First-principles data

According to optB88-vdW, the Sn_Al defect (site 1 of 4) in Al8CaSr3 [P3m1, No. 156] (1 of 24 replaced) has a density of states within about 0.4 eV of the Fermi energy of 0.487 states/eV per atom.

At the DFT (PBEsol) level, the O_i[0] defect in PdPtTi2 [Cmmm, No. 65] (32-atom supercell) shows a density of states within about 0.4 eV of the Fermi energy of 1.007 states/eV per atom.

At the optB88-vdW level, Nb4Si3W [I4/mcm, No. 140] shows a density of states within about 0.4 eV of the Fermi energy of 0.575 states/eV per atom.

At the HSE06 hybrid DFT level, C2Ge3Si [P1, No. 1] shows a density of states within about 0.4 eV of the Fermi energy of 0.037 states/eV per atom.

According to optB88-vdW, the v_Ge[0] defect in Ge2SiSr5 [I4/mcm, No. 140] (32-atom supercell) has a density of states within about 0.4 eV of the Fermi energy of 0.423 states/eV per atom.

According to DFT (PBEsol), Ti5GeSb2 [I4/mcm] has a density of states within about 0.4 eV of the Fermi energy of 0.875 states/eV per atom, a G_VRH of 68.28 GPa, an E_Hill of 174.9 GPa, an elastic stiffness coefficient c11 of 254.7 GPa, an elastic stiffness coefficient c12 of 98.96 GPa and an elastic stiffness coefficient c13 of 67.49 GPa.

At the r2SCAN+SOC level, the v_La[0] defect (next to 4 La and 12 Pd) in CuLa3Pd8 [Cm, No. 8] (36-atom supercell) shows a density of states within about 0.4 eV of the Fermi energy of 0.465 states/eV per atom.

At the DFT-LDA level, a neutral Y vacancy (14-fold site) in Y3RhZn2 [P4/mmm] (24-atom cell) shows a density of states within about 0.4 eV of the Fermi energy of 0.717 states/eV per atom.

At the DFT (PBEsol) level, V3B2 [P4/mbm] shows a density of states within about 0.4 eV of the Fermi energy of 0.396 states/eV per atom.

According to DFT-LDA, Ge2MoVZr [Pmc2_1, No. 26] has a density of states within about 0.4 eV of the Fermi energy of 0.745 states/eV per atom and an enthalpy of mixing ΔH_mix from the P4/mbm end members V2MoGe2 and Zr2MoGe2 of 62.84 meV atom⁻¹.

At the DFT (PBEsol) level, Ag2Cu2NiPd7 [P1, No. 1] shows a density of states within about 0.4 eV of the Fermi energy of 1.268 states/eV per atom, a DOS spin polarization near EF of -20.34 %, a largest on-site spin moment of 0.711 μ_B and an enthalpy of mixing ΔH_mix from the C2/m end members Pd4CuAg and Ni4CuAg of 4.647 meV atom⁻¹.

According to r2SCAN meta-GGA, CoPTa4 [P4/mcc, No. 124] has a density of states within about 0.4 eV of the Fermi energy of 0.644 states/eV per atom.

At the r2SCAN meta-GGA level, the Al_W defect in BW2 [I4/mcm, No. 140] (1 of 16 replaced) shows a density of states within about 0.4 eV of the Fermi energy of 0.443 states/eV per atom.

At the vdW-DF3-opt2 level, the Sb_Ir defect in A15 IrNb3 (1 of 8 replaced) shows a density of states within about 0.4 eV of the Fermi energy of 0.827 states/eV per atom.

According to MS-PBEl, O substituting for B in TiMoB4 [P6/mmm] (1 in 16) has a density of states within about 0.4 eV of the Fermi energy of 0.304 states/eV per atom.

According to BEEF-vdW, Au4HfMn [P4/mmm, No. 123] has a density of states within about 0.4 eV of the Fermi energy of 0.436 states/eV per atom, a DOS spin polarization near EF of 12.01 % and a largest on-site spin moment of 4.012 μ_B.

According to AM05, a neutral Cu vacancy in AgCuIn4 [Fmmm] (24-atom cell) has a density of states within about 0.4 eV of the Fermi energy of 0.391 states/eV per atom.

According to DFT (PBEsol), AlAu3Y2Zn4 [C222, No. 21] has a density of states within about 0.4 eV of the Fermi energy of 0.461 states/eV per atom.

According to HSE06 hybrid DFT, Hf2S [P6_3/mmc, No. 194] has a density of states within about 0.4 eV of the Fermi energy of 0.328 states/eV per atom.

At the HISS level, Zr5Sn3P [P63/mcm] shows a density of states within about 0.4 eV of the Fermi energy of 0.390 states/eV per atom.

At the rev-vdW-DF2 level, Hf2PSe2 [C2/m, No. 12] shows a density of states within about 0.4 eV of the Fermi energy of 0.283 states/eV per atom.

According to optB88-vdW, Nb substituting for Ti in δ′-Ti2N [I41/amd] (12.5% Nb) has a density of states within about 0.4 eV of the Fermi energy of 0.559 states/eV per atom.

According to DFT-LDA, CuS4Zn3 [P-43m, No. 215] (remark: doubtful: the average over energy may be far from the value at the Fermi level itself, and can even change the other way) has a density of states within about 0.4 eV of the Fermi energy of 0.488 states/eV per atom.

At the rVV10 level, Cl substituting for S (site 2 of 3) in WVS3Se [Imm2] (1 in 12) shows a density of states within about 0.4 eV of the Fermi energy of 0.368 states/eV per atom, a DOS spin polarization near EF of -6.12 %, a total spin magnetic moment of the cell of 0.699 μ_B and a largest on-site spin moment of 0.316 μ_B.

According to r2SCAN meta-GGA, Zr substituting for Y in CaYRh4Ge4 [P4/mmm] (1 in 4) has a density of states within about 0.4 eV of the Fermi energy of 0.400 states/eV per atom.

According to DFT-LDA, a neutral Zn vacancy in Ag2ZnGeTe4 [I-42m] (32-atom cell) has a density of states within about 0.4 eV of the Fermi energy of 0.408 states/eV per atom.

At the r2SCAN meta-GGA level, MnNbRu3Ta [I4/mmm, No. 139] shows a density of states within about 0.4 eV of the Fermi energy of 0.478 states/eV per atom, a DOS spin polarization near EF of 10.41 %, a largest on-site spin moment of 4.005 μ_B and an enthalpy of mixing ΔH_mix from the P4/mmm end members Ta2MnRu3 and Nb2MnRu3 of -0.067 meV atom⁻¹.

According to DFT (PBEsol), a neutral Fe-on-B antisite (site 1 of 2) in Fe2B2O5 [P-1] (36-atom cell) has a density of states within about 0.4 eV of the Fermi energy of 0.346 states/eV per atom, a DOS spin polarization near EF of -81.89 %, a total spin magnetic moment of the cell of 37 μ_B and a largest on-site spin moment of 3.578 μ_B.

At the DFT (PBEsol) level, a neutral Yb vacancy in YbAgO2 [R-3m] (28-atom cell) shows a density of states within about 0.4 eV of the Fermi energy of 2.255 states/eV per atom.

At the DFT-LDA level, BaBi3Pd2 [R-3m, No. 166] shows a density of states within about 0.4 eV of the Fermi energy of 0.405 states/eV per atom.

According to r2SCAN+D3(BJ)-ATM, the v_F[0] defect in a sheet of CF2Ti2 (45-atom supercell) has a density of states within about 0.4 eV of the Fermi energy of 0.348 states/eV per atom.

According to optB88-vdW, V substituting for Pt in PtTe [R-3m] (1 in 14) has a density of states within about 0.4 eV of the Fermi energy of 0.496 states/eV per atom.